wurtzite Zn<sub>0.67</sub>Mg<sub>0.33</sub>O(0001) sandwiched between short-circuited Re(0001) electrodes, film thickness 8 cation layers, ordered zigzag chains of the minor cation, hcp Re constrained to the film's in-plane lattice, one domain
functional: RPBE on r²SCAN+rVV10 geometries
remark: the same calculation in r2SCAN+rVV10 missed its lab check; an interface reacted; a band edge is near the Fermi level in r2SCAN+rVV10, so carriers may spill into the film; includes any change in the interface's bonding
n-type Schottky barrier for P away from the electrode relative to P toward it: -0.85 eV

ferroelectric Pca2_1 HfO<sub>2</sub>(001) film sandwiched between W(110) electrodes under short-circuit conditions, 8 cation planes thick, bcc W strained to fit the film, abrupt single-domain model, polarization counted from cubic fluorite, with 1/2 N added for each outermost cation at its top interface, at the top electrode
functional: TASK on r²SCAN+rVV10 geometries
remark: the same calculation in r2SCAN+rVV10 missed its lab check; includes any change in the interface's bonding
n-type Schottky barrier for P away from the electrode relative to P toward it: 0.03 eV

ferroelectric orthorhombic (Pca2_1) Hf<sub>0.5</sub>Zr<sub>0.5</sub>O<sub>2</sub>(111) sandwiched between short-circuited Rh(111) electrodes, 6 cation planes thick, ordered alloy, fcc Rh strained to fit the film, abrupt single-domain model, polarization counted from cubic fluorite, with 1/2 F added for each outermost cation at its top interface, at the bottom electrode
functional: r²SCAN+rVV10
remark: this method missed its lab check; rough, as the potential in the film isn't linear; includes any change in the interface's bonding
n-type Schottky barrier for P away from the electrode relative to P toward it: 0.05 eV
effective electrode screening length (λ<sub>eff</sub>): 0.007 Å

short-circuited CoSi<sub>2</sub>(001)/Hf<sub>0.5</sub>Zr<sub>0.5</sub>O<sub>2</sub>(001)/CoSi<sub>2</sub>(001) capacitor with a ferroelectric Pca2_1 film and Si-terminated electrodes, 8 cation planes thick, ordered alloy, fluorite-type CoSi2 strained to fit the film, abrupt single-domain model, polarization counted from cubic fluorite, with 1/2 O removed and 1/2 F added for each outermost cation at its top interface, at the bottom electrode
functional: RPBE on r²SCAN+rVV10 geometries
remark: the same calculation in r2SCAN+rVV10 missed its lab check; the electrode is strained by up to 5.1%; includes any change in the interface's bonding
n-type Schottky barrier for P away from the electrode relative to P toward it: 0.08 eV

short-circuited VN(111)/Zn<sub>0.67</sub>Mg<sub>0.33</sub>O(0001)/VN(111) capacitor with a wurtzite film and N-terminated electrodes, t<sub>FE</sub> = 8 cation layers, ordered alloy (minority-cation zigzag chains), B1-VN strained to match the FE, single domain, abrupt electrode/FE interfaces
functional: PBEsol with a finer k-mesh on r²SCAN+rVV10 geometries
remark: the same calculation in r2SCAN+rVV10 missed its lab check; an electrode reconstructed; a band edge may be pinned at the Fermi level; includes any change in the interface's bonding
n-type Schottky barrier for P away from the electrode relative to P toward it: -0.39 eV

T-phase (P4mm) PbTiO<sub>3</sub> (001) layer between two grounded Rh (001) contacts, 16 cation planes thick, ending in TiO2 below and PbO above, fcc Rh strained to fit the film, abrupt single-domain model, at the bottom electrode
functional: RPBE on r²SCAN+rVV10 geometries
remark: the same calculation in r2SCAN+rVV10 missed its lab check; carriers spilled into the film in r2SCAN+rVV10, so barriers and fields reflect a pinned band edge, not the interface; includes any change in the interface's bonding
n-type Schottky barrier for P away from the electrode relative to P toward it: 1.14 eV

(001)-oriented polar orthorhombic Hf<sub>0.5</sub>Zr<sub>0.5</sub>O<sub>2</sub> (space group Pca2_1) between short-circuited titanium-terminated TiN(111) electrodes, 8 cation planes thick, ordered alloy, rock-salt TiN strained to fit the film, abrupt single-domain model, polarization counted from cubic fluorite, with Hf in place of all the outermost cations at its top interface, at the top electrode
functional: TASK on r²SCAN+rVV10 geometries
remark: the same calculation in r2SCAN+rVV10 missed its lab check; includes any change in the interface's bonding
n-type Schottky barrier for P away from the electrode relative to P toward it: -0.16 eV

short-circuited metal-insulator-metal stack (metal: Pt(111), insulator: wurtzite Al<sub>0.67</sub>Sc<sub>0.33</sub>N(0001)), 8 cation planes thick, ordered alloy with zigzag chains of the rarer cation, fcc Pt strained to fit the film, abrupt single-domain model, with Hf in place of all the outermost cations at its top interface, at the top electrode
functional: PBEsol on r²SCAN+rVV10 geometries
remark: the same calculation in r2SCAN+rVV10 missed its lab check; includes any change in the interface's bonding
n-type Schottky barrier for P away from the electrode relative to P toward it: 1.38 eV

shorted Pt(111)/w-Al<sub>0.67</sub>Sc<sub>0.33</sub>N(0001)/Pd(111) stack, listed bottom/film/top, 8 cation planes thick, ordered alloy with zigzag chains of the rarer cation, fcc Pt and fcc Pd strained to fit the film, abrupt single-domain model, at the bottom electrode
functional: spin-polarized r²SCAN+rVV10 on geometries relaxed without spin
remark: the same calculation in r2SCAN+rVV10 missed its lab check; includes any change in the interface's bonding
n-type Schottky barrier for P away from the electrode relative to P toward it: -0.33 eV

short-circuited metal-insulator-metal stack (metal: Pt(111), insulator: wurtzite AlN(0001)), 8 cation planes thick, fcc Pt strained to fit the film, single domain, with 1/3 O added for each outermost cation at its top interface, at the top electrode
functional: r²SCAN+rVV10
remark: this method missed its lab check; an electrode reconstructed; an interface reacted; includes any change in the interface's bonding
n-type Schottky barrier for P away from the electrode relative to P toward it: 1.18 eV
effective electrode screening length (λ<sub>eff</sub>): 0.040 Å

a shorted capacitor of polar (Pca21) Hf0.5Zr0.5O2 (111) between Pt(111) electrodes, 8 cation planes thick, ordered alloy, fcc Pt strained to fit the film, abrupt single-domain model, polarization counted from cubic fluorite
functional: r²SCAN+rVV10
remark: this method missed its lab check; an electrode reconstructed; includes any change in the interface's bonding
n-type Schottky barrier for P away from the electrode relative to P toward it: 0.03 eV
effective electrode screening length (λ<sub>eff</sub>): 0.004 Å

(001)-oriented polar orthorhombic Hf<sub>0.5</sub>Zr<sub>0.5</sub>O<sub>2</sub> (space group Pca2_1) between short-circuited nitrogen-terminated NbN(111) electrodes, ordered alloy, 8 cation layers thick, NbN (NaCl structure) strained to the film's in-plane lattice, single-domain state, abrupt interfaces, polarization zero at cubic fluorite
functional: PBEsol on r²SCAN+rVV10 geometries
remark: the same calculation in r2SCAN+rVV10 missed its lab check; an electrode reconstructed; includes any change in the interface's bonding
n-type Schottky barrier for P away from the electrode relative to P toward it: -1.65 eV